First-principles data

Co5 Ga4 Ge1(110) surface (P4/mmm), 8.0 Å thin film / r²SCAN (remark: doubtful) / theoretical band gap: 0.00 eV
Bi2 Ge2 S1 Te4 (R3m), neutral Te vacancy defect (next to 3 Ge), 36 atoms per supercell, pure elements as reference / r²SCAN (remark: doubtful: it includes the strain energy of another functional's geometry) / formation energy: 2.51 eV
Al2 Co1 Ru2(001) surface (I4/mmm), 14.0 Å thin film / r²SCAN / work function: 3.31 eV
Ag1 Cs1 Mg1 S2 (Cmme), neutral Mg vacancy defect, simulation box of 30 atoms / HISS (remark: doubtful) / net spin moment of the cell: 2 μB
C2 Hf1 Ta1 (P4/nmm) / SevenNet-l3i5 (machine-learned potential) / formation energy: -0.84 eV/atom
Al1 Ir2 Sr1 Ta1 (I-4m2), substitutional Si impurity at the Al site, substitution level 1/5 / HSE (remark: doubtful: it includes the strain energy of another functional's geometry) / substitution energy: 0.23 eV
N2 Nb1 V1(100) surface (Imm2), 5.7 Å thin film / GGA-PBEsol / work function: 4.02 eV
Ag1 La1 O1(100) surface (P4/nmm), 8.0 Å thin film / MS0 / ionization potential: 2.60 eV
Au1 Pt1 Ti1, thin film exposing the (001) face, around 8 Å in thickness, indices relative to the ordered structure's axes, outermost Au exchanged for Cu / HSE / density of states within about 0.2 eV of the Fermi level: 0.756 states/eV per atom
Al1 Mn1 Si1(110) surface (I4mm), 6.4 Å thin film / GGA-PBEsol / work function: 4.50 eV
HfTiN2 (R-3m), neutral Hf-on-Ti antisite, 28-atom cell / r²SCAN / density of states within about 0.4 eV of the Fermi level: 0.373 states/eV per atom
Sn1 Te8 Ti4(001) surface (F-43m), 16.9 Å thin film / PBEsol+DMFT / largest lasting moment of a d shell in the paramagnet: 0.490 μB / largest instantaneous moment of a d shell: 1.660 μB / mass enhancement of the quasiparticles: 1.453
La2NiGa10 (I4/mmm), (101) surface, 4.2 Å film / GGA-PBEsol / surface energy: 1.08 J/m2
PtCo7Si3Ge (Pm), neutral Si vacancy (site 2 of 3), 24-atom cell / HSE / density of states within about 0.4 eV of the Fermi level: 0.195 states/eV per atom / spin polarisation near the Fermi level: 14.64 % / net spin moment of the cell: 19.92 μB / largest spin moment on one atom: 1.873 μB
Al2 S3 Te2 (C2/m) / r2SCAN+D3(BJ) / formation energy: -0.65 eV/atom
B1 Co2 (I4/mmm) / optB88-vdW / magnetic moment: 0.40 μB/atom [experiment: B1 Co2 (Al2Cu type, I4/mcm): saturation moment per atom 0.507 μB (bulk magnetic measurements)]